DFT results

MACE-MPA-0 (machine-learned potential) gives Al2AsSb in R3m, No. 160 (biaxially strained by +1.5% in the (0001) plane, cell otherwise fixed) (remark: without LO-TO splitting) a highest-frequency Γ mode without LO–TO splitting of 319 cm⁻¹. PET-OMAD-S (machine-learned potential) predicts that w-BN in P63mc (+2% uniaxial strain along [1-100], other dimensions held) has a strain-induced change in total energy of 6.212 meV per atom and a σ (uniaxial, tension positive) of 16.67 GPa. PBE+U predicts that Gd3Co6Al2 in Im-3m has a volume of 16 Å^3/atom. DFT (LDA) gives yttrium oxychloride in P4/nmm, No. 129 (remark: without LO-TO splitting) a highest-frequency Γ mode without LO–TO splitting of 537 cm⁻¹. DFT (LDA) gives a two-dimensional structure of InGaS2 (remark: without LO-TO splitting) a highest-frequency Γ mode without LO–TO splitting of 335 cm⁻¹. vdW-DF-cx predicts that ScAu2 in P6/mmm, No. 191 (3 GPa) has a DOS within ~0.2 eV of E_F of 0.803 states/eV per atom and an average electron speed at the Fermi level of 4.389 10⁵ m/s. DFT-PBEsol gives Pb2SSe in P4/mmm, No. 123 (-2% uniaxial deformation along [001]) (remark: without LO-TO splitting) a highest-frequency Γ mode without LO–TO splitting of 124 cm⁻¹. DFT-PBEsol predicts that manganese thiochromite in C2/m, No. 12 (-1.2% uniaxial deformation along [010]) has a largest Mn–ligand distance in the first coordination shell of 2.429 angstrom and a ⟨ε_⊥⟩ of -0.108 %.